DFT (PBE) run on VGa3 in Pm-3n (remark: not the ground state) finished: electronic density of states near the Fermi level (within about 0.2 eV) = 1.054 states/eV per atom, spin polarization ratio near the Fermi energy = 31.77 %, highest spin moment of any atom = 1.745 Bohr magnetons